Simulation summary

MgScNO (P4/mmm), uniaxially strained by -2.4% along [001] by r2SCAN -> calculated E_gap 1.29 eV
Ta4Cr3 (P6/mmm), uniaxially strained by +2.4% along [0001] by r2SCAN -> lowest optical phonon frequency at Γ (imaginary shown as negative) 106.0 cm⁻¹
InGa3Sb4Se4 (Cm) by DSH -> calculated E_gap 1.75 eV
rhombohedral Bi (R-3m), +3% uniaxial strain along [1-100], other dimensions held by HSE12s -> near-Fermi-level density of states (DOS, window half-width ≈ 0.2 eV) 0.056 states/eV per atom, strain energy 7.472 meV atom⁻¹, applied uniaxial stress (σ > 0 for tension) 2.128 GPa
AsPO2F6 (P-1), external pressure of 4 GPa by PET-OMAD-S+D3(BJ) (machine-learned potential) -> volume per atom 11.3 A^3/atom
chalcopyrite CuBS2 by r2SCAN -> bulk elastic modulus 123 GPa
CsRbLiInH6 (P3m1), +1.6% biaxial strain in the (0001) plane, other dimensions held by r2SCAN -> lowest optical phonon frequency at Γ (imaginary shown as negative) 42.05 cm⁻¹, average high-frequency dielectric constant 3.232, directionally averaged long-wavelength refractive index 1.798, signed birefringence (nε − nω) 0.057
Hf3GeO8 (Pmmm) by HSE06 -> density 8.613 g/cc, nearest-neighbor distance averaged over all atoms 2.011 Å, lattice parameter a 3.144 Å, lattice parameter b 6.677 Å, c 6.761 Å, average of the 6 shortest interatomic distances from the Hf site 2.071 Å
KRhF6 (R-3), at 10 GPa by r2SCAN -> change in cell volume -19.89 %
LaCoH6 (R-3m), (0001) biaxial strain, ε = -1% by MS2 -> strain energy 1.086 meV atom⁻¹, average in-plane normal stress (+ tensile, − compressive) -1.985 GPa
SrTiSb (I4/mmm), (110) biaxial strain, ε = +1% by PBEsol -> volume per atom 27.2 A^3/atom
Ca3CoO6 (C2/m) by r2SCAN -> average Ca-site bond length (first coordination sphere) 2.539 Å